DFT results

Task: estimate the transition-state theory on ωB97M-V//PBE0-D3(BJ) result for the gas-phase reaction Ru(Me-amd)2 + H2O → Ru(OH)(Me-amd) + HMe-amd (Me-amd: N,N'-dimethylacetamidinato) (remark: not checked against measurements; the saddle lies below the separated products; the barrier from the reactants' complex may be much higher).
Answer: base-10 logarithm of the per-molecule reaction rate in s⁻¹ at 300 °C and p(co-reactant) = 100 Pa -1.7 and base-10 logarithm of the per-molecule reaction rate in s⁻¹ at 400 °C and p(co-reactant) = 100 Pa 0.0